{"formula": "tetragonal In6ScY", "sg": "P4/mmm, No. 123", "case": "Pb-for-In substitution (next to 8 In and 4 Y), 1 in 24", "xc": "GGA-PBEsol", "substitution energy [eV]": 0.24}
{"formula": "cubic BiFeBa2O6", "sg": "Fm-3m, No. 225", "case": "(110) face, 5.8 Å film", "xc": "GGA-PBEsol", "remark": "not the ground state", "net magnetic moment μ [μB/atom]": 0.30}
{"formula": "triclinic Sn5GeSi2C4", "sg": "P1, No. 1", "xc": "MACE-MPA-0 (machine-learned potential)", "mean atomic volume [Å3/atom]": 19.0}
{"formula": "trirutile VTa2O6", "case": "Cu-for-vanadium substitution, 1 in 4", "xc": "r²SCAN+rVV10", "remark": "not the ground state", "substitution energy [eV]": 3.06}
{"formula": "monoclinic TiZr3Se2Te6", "sg": "P2/m, No. 10", "case": "ultrathin sheet, 2 layers", "xc": "LDA", "computed bandgap [eV]": 0.00}
{"formula": "monoclinic LaNa2SbTe4", "sg": "P2/m, No. 10", "xc": "PET-OMAD-S (machine-learned potential)", "mean atomic volume [Å3/atom]": 32.4}
{"formula": "FrLiMgTe2", "sg": "I-4m2", "xc": "HISS", "computed largest gap near EF [eV]": 3.467, "computed occupied-unoccupied gap [eV]": 3.467}
{"formula": "CaLaPTe", "sg": "R3m", "case": "(11-20) surface, 6.5 Å film", "xc": "LDA", "VBM depth below vacuum [eV]": 3.89}